{"formula": "monoclinic LiCu7O4", "sg": "C2/m", "xc": "mBJ", "CBM effective mass [m0]": 1.43}
{"formula": "gallium(III) antimonide", "case": "at 4 GPa", "measured": "GaSb (4-coordinated, F-43m) at ambient pressure: bulk modulus = 56.1 GPa", "xc": "PBEsol", "bulk modulus [GPa]": 71}